Computed values

Q: What does HSE06 on r2SCAN geometries give for an O atom (bonded to 1 In and 3 Ga; to 1 In and 2 Ga without the defect; 3.75 Å from the defect) at an O vacancy (charge +2; the missing O was bonded to 2 In and 2 Ga; nearest metals In at 2.1 Å, Ga at 2.4 Å, Ga at 2.5 Å, In at 2.5 Å and Ga at 3.6 Å) in indium gallium oxide (amorphous, 1 In per 2 Ga) (remark: such values missed their lab check; a learned potential made the glass)?
A: The nuclear quadrupole coupling constant C_Q of ¹⁷O is 2.71 MHz.

Task: estimate the RPBE result for an isolated Cu adatom on Cu(100) with 0.25 ML of Ni substituted into the surface layer (remark: the same calculation in r2SCAN+rVV10 missed its lab check on metal adatoms; the added element's arrangement is assumed).
Answer: adsorption energy relative to the free atom (negative = bound) -2.628 eV

Task: estimate the r2SCAN+rVV10 result for H2O2 on the unhydroxylated, clean rutile TiO2(110) slab (intact molecule, surface coverage 0.87 nm^-2).
Answer: adsorption-induced deformation energy of the surface 0.26 eV, molecular deformation energy on adsorption 0.08 eV, E_int between the deformed adsorbate and surface -1.58 eV, nonlocal dispersion contribution to the adsorption energy -0.22 eV, ΔZPE_ads 0.06 eV and highest harmonic wavenumber of the adsorbate 3732 cm-1

Q: What does DD-r2SCAN give for S on O's site in α-quartz SiO2 (P3221) (net spin 0 μB at charge +2 and 1 μB at charge +1) (remark: it has rearranged away from the named sites; the same atoms are lower as another defect; a lower electronic state was found; such values missed their lab check)?
A: The classical (Franck-Condon) emission energy for radiative electron capture at charge +2 is 5.04 eV and the vertical photoionization energy for hole emission from charge state +2 is 5.54 eV.

Task: estimate the transition-state theory on HSE06-D3(BJ)//r2SCAN+rVV10 result for the reaction O-H* + Zr(NMe2)4 → O-Zr(NMe2)3* + HNMe2 (Zr(NMe2)4 = tetrakis(dimethylamido)zirconium) on amorphous Al2O3 film surface with an areal OH density of 7.2/nm² (in-plane cell area 1.11 nm², pressure of the gas 10 Pa) (remark: r2SCAN+rVV10 missed its lab check on sticking probabilities; crowded by its periodic images; includes a surface proton's move; one patch of a glass that a learned potential made; the slab has a lower form).
Answer: activation energy of the reaction from the adsorbed state, from the local Arrhenius slope at 250 °C 0.14 eV and common logarithm of the forward reaction rate coefficient (per second, from the adsorbed state) at 250 °C 10.4

Task: estimate the optB88-vdW//rev-vdW-DF2 result for the reaction Cu(acac)2* → Cu(CH3C(O)CHC(CH2)O)(acac)* + H* on Al-terminated θ-CuAl2(001) precovered with 2.7 CH3CH(CH2)CH3 per nm² (1.83 nm² cell, acac: acetylacetonate) (remark: the same calculation in rev-vdW-DF2 missed its lab check on clean surfaces' barriers; the surface itself rearranges; the search may have missed a lower arrangement of the layer).
Answer: E_a,app (from the gas-phase reactant) -3.41 eV

Task: estimate the DFT-r2SCAN result for the Σ37 (743)[-111] symmetric tilt grain boundary in diamond-cubic Si (remark: not checked against measurements; may depend on the cell's size).
Answer: work of separation, W_sep 2.44 J m⁻²

Q: What does r2SCAN + transition-state theory with r2SCAN vibrations give for paired Al and V vacancies in vanadium trialuminide (I4/mmm) (D0₂₂ phase) (remark: this method missed its lab check on diffusion in compounds; a lower path may exist; uses lower magnetic states in which it wasn't relaxed)?
A: The log10 D_d ∥ c (defect diffusivity in cm²/s, T = 300 °C) is -24.4.

Q: What does r2SCAN on r2SCAN+rVV10 geometries give for an O atom (bonded to Ru, and to Zn of the surface) of intact adsorbed RuO4 on bare amorphous InGaZnO4 (coverage 0.86 per nm²) (remark: one small patch, and a learned potential made the glass; less sure, as electrons probably drifted into a level that the hole pulls down)?
A: The Bader atomic charge q(O) in the core-hole final state, hole charge counted is -0.55 e and the screening electrons gained by the adsorbate with the core hole (Bader count, which overstates charge transfer) is 0.64.

Q: What does ωB97M-V/SMD//B3LYP-D4 give for the first intermediate in Y–O bond rupture by aqueous HF2⁻ attack on an Y(OH)2(H2O)–OY(OH)2(H2O) cluster representing Y2O3 (3 further explicit waters, etchant at 1 mol/L, a path on which the metal first binds the new group; at this point: with the bond whole and a new group other than water on the metal)?
A: The WBI of the Y–O bond to the leaving group is 0.41, the charge of the central Y in Knizia's intrinsic atomic orbital scheme is 1.47 e, the IAO-derived partial atomic charge on the O being displaced is -0.86 e and the WBI of the newly formed Y–F bond is 0.59.

Task: estimate the r2SCAN on HSE06 geometries result for a vacancy of N in beta-Si3N4 (P63/m) (charge 0, spin 1/2, on the N site with 3 Si at a mean 1.73 Å, about Cs symmetry, nucleus: Si with 3 N at 1.76 to 1.80 Å, 3.02 Å from the atom with the most spin) (remark: the isotropic part lacks core polarization).
Answer: A_iso(²⁹Si) -165 MHz and ²⁹Si anisotropic hyperfine parameter b (with A∥ = a + 2b) -12.3 MHz

Q: What does transition-state theory on rev-vdW-DF2//r2SCAN+rVV10 give for the reaction [S]* + Mo(NMe2)4 → NMe2* + [S]Mo(NMe2)3* (Mo(NMe2)4 = tetrakis(dimethylamido)molybdenum) at a full inhibitor layer of butanethiol (bound by BuSH → C4H9* + S* + ½ H2; 2.7 per nm²), less one molecule per cell, on W (110), bare (in-plane cell area 1.48 nm², pressure of the gas 10 Pa) (remark: not checked against measurements; from a constrained structure, not a true saddle; its electronic state is in doubt; the product can fall back, so it assumes a further step that takes 1 s; the top may be a constrained point on the way into the layer; with estimated vibrations)?
A: The lg(r_net / s⁻¹) per site, competing pathways excluded, T = 150 °C is -8.3, the lg(r_net / s⁻¹) per site, competing pathways excluded, T = 250 °C is -10.2 and the lg(r_net / s⁻¹) per site, competing pathways excluded, T = 350 °C is -11.4.

Q: What does optB88-vdW//rev-vdW-DF2 give for the reaction cyclo[C(CH3)(O)CHCHCHCH]* → (MeCp)* + O* on Ir(111) (remark: not checked against measurements)?
A: The reaction energy relative to isolated adsorbed species, without coadsorbate interactions is -0.38 eV.

Q: What does r2SCAN+rVV10 on r2SCAN geometries give for interstitial Ga in a-SiCN:H with 21 at.% H (charge state 0, averaged over the lowest-energy site in each cell) (remark: not checked against measurements; the glass is a bond-switching model; the guest binds to a flaw of the glass in some cells; the glass settled further in some cells)?
A: The heat of solution relative to bulk Ga is -0.08 eV and the dissolution energy with respect to a free Ga atom is -3.11 eV.

Q: What does DFT-r2SCAN give for V_O near the a-HfO2/a-InGa3Zn2O8 interface (1.7 Å from interface 2 in a-InGa3Zn2O8, coordinated by 2 Ga, 1 In and 1 Zn) (remark: one site in one model; a nearby site is lower; a lower state of another sort isn't counted; includes a wider rearrangement of the stack; not converged with the cell's size; a lower structure may be missing; the same calculation in HSE06 missed its lab check)?
A: The effective U for charge state +1 is -1.27 eV.

Q: What does HSE06 on r2SCAN+rVV10 geometries give for P42/nmc HfO2 containing 3.12% uncompensated V_O per O site (clamping: polar-phase (001) plane at 0% biaxial strain, orientation: lowest in energy for this phase, cell: Hf32O62) (remark: not checked against measurements)?
A: The theoretical bandgap (counting any defect levels) is 2.22 eV.